Computed values

Compound	Space group	Case	Functional	Remark	Result
thorium diarsenide (ThAs$_{2}$)	Pnma, no. 62	(100) surface	r2SCAN+rVV10	-	WF 4.23 eV
crystal of GaSb grown at anion share 0.5 and a temperature of 520 °C, with beryllium doping of 10^18.1 per cm³	-	-	r2SCAN	in holes, at the solubility limit	doping limit in cm⁻³ (log10) 20.21
SiAs2O7	P63/m	-	DFT (r2SCAN)	-	calculated bandgap energy 4.22 eV
lithium boron nitride (Li$_{3}$BN$_{2}$)	I4$_{1}$/amd, no. 141	-	r2SCAN (on a learned potential's structures, which DFT didn't relax again where its forces were small, with any size correction from that potential's own relaxations)	-	lithium vacancy migration energy for three-dimensional diffusion 0.41 eV